At the r2SCAN+rVV10 level, a free-standing (011) film of 5 cation layers cut from polar orthorhombic (Pmn21) HfO2 (indexed on a 3.4 × 5.1 × 3.8 Å cell, at +1.5% biaxial strain, bare) (remark: not checked against measurements) shows a mean bond length of O bound to 2 cations (at the polarization's positive face) of 2.03 Å, a mean Bader charge of O bound to 2 cations (at the polarization's positive face) of -1.30 e, a mean bond length of O bound to 3 cations (at the polarization's positive face) of 2.18 Å, a mean Bader charge of O bound to 3 cations (at the polarization's positive face) of -1.34 e, a mean bond length of O bound to 4 cations (at the polarization's positive face) of 2.20 Å and a mean Bader charge of O bound to 4 cations (at the polarization's positive face) of -1.33 e.
At the r2SCAN+rVV10 level, a nonpolar o-phase (Pbcn) ZrO$_2$ (100) film with 6 layers of metal ions and vacuum on both sides (Miller indices referred to a 5.0 × 5.6 × 5.2 Å cell, clean surface) (remark: not checked against measurements; the Pbcn crystal isn't quite a minimum; it may have no barrier to the lower form; only metastable) shows a mean bond length of O bound to 2 cations (at the face with the lower vacuum level) of 1.98 Å, a mean Bader charge of O bound to 2 cations (at the face with the lower vacuum level) of -1.20 e, a mean bond length of O bound to 4 cations (at the face with the lower vacuum level) of 2.29 Å and a mean Bader charge of O bound to 4 cations (at the face with the lower vacuum level) of -1.39 e.
According to r2SCAN+rVV10, a free-standing (001) film of 6 cation layers cut from polar orthorhombic (Pca21) Hf0.5Zr0.5O2 (polar axis c, Hf and Zr in alternate planes, 1×2 cell, with 3 × (OH⁻ added on the positive face and H⁺ added on the negative face) per 53 Å² cell) (remark: not checked against measurements) has a mean bond length of O bound to 2 cations (at the polarization's positive face) of 1.99 Å, a mean Bader charge of O bound to 2 cations (at the polarization's positive face) of -1.28 e, a mean bond length of O bound to 3 cations (at the polarization's positive face) of 2.07 Å, a mean Bader charge of O bound to 3 cations (at the polarization's positive face) of -1.30 e, a mean bond length of O bound to 4 cations (at the polarization's positive face) of 2.21 Å and a mean Bader charge of O bound to 4 cations (at the polarization's positive face) of -1.36 e.